First-principles data

With harmonic transition-state theory on optB88-vdW//rev-vdW-DF2, we obtain for the reaction Ti(N(CH3)2)* → Ti(CH3NCH2)* + H* on Al-terminated Al3Ti(110) (remark: the same calculation in rev-vdW-DF2 missed its lab check on barriers; the barrier may be too low, as DFT didn't follow the whole path) a 300 °C reverse rate constant per site at unit coverages, log10(k/s⁻¹) of 8.6. With rev-vdW-DF2, we obtain for the reaction Ru(PhEt)(chd)* + O* → Ru(cyclo[C(CHCH3)CHCHCHCHCH])(chd)* + OH* on Ru(0001) precovered with 7.5 O per nm² (1.59 nm² cell, PhEt: ethylbenzene, chd: 1,3-cyclohexadiene) (remark: this method missed its lab check on clean surfaces' barriers) a reaction barrier referenced to the separately adsorbed reactants of 1.56 eV. Calculations on a Si dangling bond (backed by three Si, a model of the Pb1 centre) with N in place of the Si near the interface of Si4O5N2/Si(001) (1.1 angstroms inside the silicon from interface 2) with HISS (remark: one site in one model; shallow levels aren't counted) yield a stable defect charge state q from VBM to CBM of Si of 0.00 e. Calculations on Mo(C6H6)2 on 2×1-reconstructed Si0.5Ge0.5(100) with both atoms of each dimer capped by one H (molecularly adsorbed at 0.82 per nm²) with r²SCAN+rVV10 (remark: not checked against measurements; the gap nearly closes, so it's sensitive to the cell and method; one random arrangement of the alloy) yield an adsorption energy E_ads (negative = exothermic) of -0.60 eV. Calculations on a W atom occupying a Ga lattice site in monoclinic gallium sesquioxide (Ga site in a shell of 6 O, mean radius 2.00 Å, charge states +3 and +2 with net moments of 0 μB and 1 μB respectively) with DFT-r2SCAN (remark: this method missed its lab check) yield a (+3/+2) thermodynamic transition level above the valence band edge of 1.26 eV and a (+3/+2) thermodynamic transition level below the conduction band edge of 1.76 eV. With r²SCAN on r²SCAN+rVV10 geometries, we obtain for an F atom (bonded to Hf of the surface) of reacted ClF3 (split into ClF (on O) and 2 × F (on Hf)) on bare m-HfO2(-111) surface (at a coverage of 0.76/nm²) (remark: other products may be lower) a F Bader charge (ground state) of -0.71 e, a Bader charge of F with the core hole (hole charge included) of 0.01 e and a change in adsorbate Bader electron population from the ground state to the core-hole state (overestimates electron transfer) of 0.24. Calculations on the reaction O-Si(nPr)Cl2* + H2O → O-Si(nPr)Cl(OH)* + HCl (co-reactant's ligand exchange; following O-H* + Si(nPr)Cl3 → O-Si(nPr)Cl2* + HCl; the grafted Si is bonded to one O of the surface) on OH-covered a-SiO2 with 4.1 OH nm⁻² (in-plane supercell area 1.45 nm²) with transition-state theory on r²SCAN+rVV10 (remark: this method missed its lab check on barriers; a lower path may exist; one patch of a glass that a learned potential made) yield a log10 k (s⁻¹) for barrier crossing from the adsorbed state, 300 °C of 4.6 and a log10 k (s⁻¹) for barrier crossing from the adsorbed state, 400 °C of 5.6. Calculations on a freestanding Hf0.5Zr0.5O2 membrane with (101) faces and 8 cation layers, derived from the polar oIII polymorph (Pca2_1) (polar axis c, Hf and Zr in alternate planes, with 1 × (O replaced by N on the positive face and O replaced by F on the negative face) per 37 Å² cell) with r²SCAN+rVV10 (remark: not checked against measurements; rough) yield a triplet energy relative to the singlet of 4.4 eV. With DFT-HSE06, we obtain for Na at an interstitial site in monoclinic diarsenic triselenide (P21/c) (remark: the carriers may be the host's own; a lower state may be missing; a further charge may be stable; this method missed its lab check) an only thermodynamically stable charge state of 1 e. With RPBE//r²SCAN+rVV10, we obtain for the reaction BuSH → SBu* + H* (by S-H scission; BuSH = butanethiol) on Cu(111) (clean surface) (in-plane cell area 0.88 nm²) (remark: r2SCAN+rVV10 missed its lab check on barriers) an activation barrier from the adsorbed state of 0.56 eV and a transition-state energy relative to the separated reactants of 0.78 eV. Calculations on the gas-phase abstraction Ti(N(CH3)2)4 + H → Ti(CH3NCH2)(N(CH3)2)3 + H2 with ωB97X-D3(BJ) yield a q_Hirshfeld(Ti) in product 1 of 0.40 e, a r(H-H) for the newly formed bond in product 2 of 0.76 Å and a Mayer bond order of the new H-H bond in the second product of 1.00. With ωB97M-V//ωB97X-D3(BJ), we obtain for the gas-phase reaction MoOCl4 + SiH(OSiH3)3 → MoH(O)Cl3 + SiCl(OSiH3)3 (second reactant: a molecular model of a hydride; surface modeled: silica) a transmission coefficient κ (Eckart tunneling, highest TS, 100 °C) of 1, a transmission coefficient κ (Eckart tunneling, highest TS, 200 °C) of 1, a transmission coefficient κ (Eckart tunneling, highest TS, 300 °C) of 1 and a transmission coefficient κ (Eckart tunneling, highest TS, 400 °C) of 1. With DFT-r2SCAN, we obtain for an O atom (bonded to 1 In, 1 Ga and 1 Zn; 2.91 Å from the defect) at an O vacancy holding two H (charge +2; as one H on metal and a hydroxyl; the missing O was bonded to 1 Ga and 3 Zn; nearest metals Zn at 1.8 Å, Zn at 1.9 Å, Zn at 2.1 Å, Ga at 2.4 Å and In at 3.4 Å) in amorphous phase of In-Ga-Zn-O with 1:2:1 cation stoichiometry (remark: not checked against measurements; a learned potential made the glass; without the cell's charged background, about 0.2 eV higher per unit of positive charge; with the core hole its sign may differ) an initial-state contribution to the O 1s binding energy shift from the average over O atoms in the defect-free film of 0.34 eV and an initial-state contribution to the O 1s binding energy shift, referenced to the same atom with no defect present of 0.20 eV. Calculations on wz-AlN with a cation-site In concentration of 8.33% ((0001) film, -1% biaxial strain, one Al44In4N48 SQS) with DFT-PBEsol (remark: the same calculation in r2SCAN+rVV10 missed its lab check) yield a piezoelectric coupling coefficient kt^2 of 5.1 %. With transition-state theory with Eckart tunneling on ωB97M-V//ωB97X-D3(BJ), we obtain for the gas-phase silylation TiI4 + SiH4 → Ti(SiH3)I3 + HI (remark: not checked against measurements) a log10 of the bimolecular rate constant in cm³/(molecule·s) at 100 °C (high-pressure limit) of -37.7, a log10 of the bimolecular rate constant in cm³/(molecule·s) at 200 °C (high-pressure limit) of -32.2, a log10 of the bimolecular rate constant in cm³/(molecule·s) at 300 °C (high-pressure limit) of -28.5 and a log10 of the bimolecular rate constant in cm³/(molecule·s) at 400 °C (high-pressure limit) of -26.0. Calculations on an interfacial Si vacancy (V_Si) at SiO2/Si(001), model 3 (4.8 Å into Si from interface 2, 4-fold Si-coordinated site) with DFT-HSE06 (remark: one site in one model) yield a net spin magnetic moment in charge state +1 of 1 Bohr magnetons, a minimum Si–Si distance across the vacancy (q = +1) of 2.73 Å and a largest local magnetic moment by Hirshfeld analysis, on Si, charge state +1 of 0.42 Bohr magnetons. Calculations on the splitting of an adsorbed B2 molecule into 2 B adatoms on Mo(110) with r²SCAN+rVV10//rev-vdW-DF2 (remark: the same calculation in rev-vdW-DF2 missed its lab check; the saddle has no imaginary mode on a rigid slab) yield an activation energy (Ea) relative to the adsorbed reactant state of 0.47 eV. With DFT-r2SCAN, we obtain for an O atom (bonded to 2 Ga and 1 Zn; 2.74 Å from the defect) at an O vacancy (charge 0; the missing O was bonded to 1 In, 1 Ga and 1 Zn; nearest metals In at 1.5 Å, Zn at 1.7 Å, Ga at 2.7 Å, Zn at 2.9 Å and Zn at 3.5 Å) in amorphous InGaZnO4 with a low mass density of 4.75 g cm⁻³ (remark: such values missed their lab check; a learned potential made the glass; includes a lasting rearrangement of the glass) a nuclear quadrupole coupling constant C_Q of ¹⁷O of 5.66 MHz and an EFG asymmetry parameter η of 0.48. Calculations on Sc-substituted AlN in the zinc blende structure, with a Sc cation site fraction of 33.3% (stress-free, Al32Sc16N48 SQS supercell, one configuration) with DFT (LDA) yield a lattice parameter a of 4.495 Å. Calculations on the neutral Cl loss channel in DEA to gaseous CuCl(PH3) leaving Cu(PH3)⁻ as a loosely bound complex with B2GP-PLYP-D3(BJ)//ωB97X-D3(BJ) (remark: not checked against measurements) yield a thermochemical threshold at 0 K of 4.29 eV. With r²SCAN+rVV10//rev-vdW-DF2, we obtain for loss of one I atom from adsorbed TaI5 to the surface, forming TaI4* and I*, on Si-terminated TaSi2(10-12) (remark: the same calculation in rev-vdW-DF2 missed its lab check; the saddle has no imaginary mode on a rigid slab; the saddle is mainly another motion than the bond's breaking; further bonds break past the saddle) an activation energy (Ea) relative to the adsorbed reactant state of 0.17 eV and a transition-state energy relative to the gas-phase reactant of -2.73 eV. With rev-vdW-DF2//r²SCAN+rVV10, we obtain for the reaction AlH* + F* + H2(g) → AlH2* + HF(g) at a top Al atom (originally bonded to 3 F and 3 O) on fluorinated alpha-Al2O3(0001), 10.2 F/nm² (rebuilt surface geometry, in-plane cell area 1.37 nm²) (remark: not checked against measurements; a state may be metastable; the starting site has a lower form; the surface has many rebuilt forms, and lower ones may exist) an energy of reaction for ligand uptake of 2.50 eV. With DFT-r2SCAN, we obtain for a B atom occupying a Ga lattice site in wurtzite gallium mononitride (defect charge of 0) (remark: such values missed their lab check) a mean initial-state N 1s binding energy shift of 4 atoms at 1.7 Å from the defect centre, relative to the pristine crystal of 0.21 eV and a N 1s binding energy shift relative to defect-free bulk in the initial-state approximation (single atom 3.3 Å from the defect centre) of -0.15 eV. Calculations on the intrinsic I1 fault on the (0001) plane in Ti (titanium) (P63/mmc) (3% out-of-plane tensile strain, with work against the resulting constant stress counted in the energy) with PBEsol on r²SCAN geometries (remark: not checked against measurements) yield a fault energy per unit area of 161 mJ/m².